- rhombohedral barium rhodium palladium hydride (Ba2Rh3PdH) [R3m]: PBEsol with the coupling to phonons Sommerfeld coefficient γ 12.01 mJ/(mol K²)
- tetragonal intermetallic PtCuAl4 [P4/mmm]: PBEsol with the coupling to phonons Sommerfeld coefficient γ 6.56 mJ/(mol K²)
- cubic intermetallic Ti2OsRh [Fm-3m]: PBEsol with the coupling to phonons Sommerfeld coefficient γ 13.25 mJ/(mol K²)
- β-LiPb [Pm-3m]: PBEsol with the coupling to phonons Sommerfeld coefficient γ 2.89 mJ/(mol K²)
- LuAu2 [I4/mmm]: PBEsol with the coupling to phonons Sommerfeld coefficient γ 2.73 mJ/(mol K²)
- orthorhombic intermetallic TaPt2 [Immm]: PBEsol with the coupling to phonons Sommerfeld coefficient γ 5.01 mJ/(mol K²)
- trigonal intermetallic RaAcPtAu3 [P3m1]: PBEsol with the coupling to phonons Sommerfeld coefficient γ 7.37 mJ/(mol K²)
- cubic potassium hexaboride [Pm-3m]: PBEsol with the coupling to phonons Sommerfeld coefficient γ 4.08 mJ/(mol K²)
- tetragonal niobium hydride (Nb3H) [I-4m2]: PBEsol with the coupling to phonons Sommerfeld coefficient γ 12.31 mJ/(mol K²)
- hexagonal lanthanum actinium platinum silicide (LaAcPt2Si2) [P-6m2]: PBEsol with the coupling to phonons Sommerfeld coefficient γ 20.97 mJ/(mol K²)
- cubic intermetallic TaNb6Bi [Pm-3]: PBEsol with the coupling to phonons Sommerfeld coefficient γ 11.39 mJ/(mol K²)
- CaYPd2 [Fm-3m]: PBEsol with the coupling to phonons Sommerfeld coefficient γ 5.77 mJ/(mol K²)
- LiScZrRu [F-43m]: PBEsol with the coupling to phonons Sommerfeld coefficient γ 9.33 mJ/(mol K²)
- hexagonal calcium beryllium silicide (CaBeSi) [P-6m2]: PBEsol with the coupling to phonons Sommerfeld coefficient γ 3.87 mJ/(mol K²)
- cubic intermetallic LuTl [Pm-3m]: PBEsol with the coupling to phonons Sommerfeld coefficient γ 6.34 mJ/(mol K²)
- tetragonal NbGeSb [P4/nmm]: PBEsol with the coupling to phonons Sommerfeld coefficient γ 1.86 mJ/(mol K²)